r²SCAN on a learned potential's geometries run on single F atom inserted into amorphous W₂C, mean of the per-cell values (remark: a learned potential made the glass; too high, as those sites weren't relaxed in DFT) finished: median energy of its other sites above the most stable = 2.88 eV